Simulation summary

compound & space group & method & result \\
\hline
RbTlOsF6 & P312 & r²SCAN shifted to the HSE06 gap & ordinary index n$_o$ at 589 nm (E ⊥ c) 1.64; refractive index for 589 nm light polarised parallel to the c-axis 1.56 \\
CuHgMnSnSe$_4$ & I$\bar{4}$, tetragonal & r²SCAN+rVV10 shifted to the HSE06 gap & ordinary index n$_o$ at 589 nm (E ⊥ c) 2.99; refractive index for 589 nm light polarised parallel to the c-axis 3.28 \\
RbFeNbSe$_3$ & P2$_1$/m, monoclinic & r2SCAN & electron density-of-states effective mass 1.8 m0; effective DOS N$_c$ (T = 300 K) 5.9e+19 cm^-3; separation between the lowest conduction band and the next one of the same spin 0.08 eV; hole mass 1.0 m0; hole density-of-states effective mass 2.3 m0; 300 K effective density of valence-band states N$_V$ 8.5e+19 cm^-3 \\
Y$_3$Pd$_2$Ga$_4$ & C2/m, monoclinic & r2SCAN & elastic tensor component C$_{46}$ -3.9 GPa \\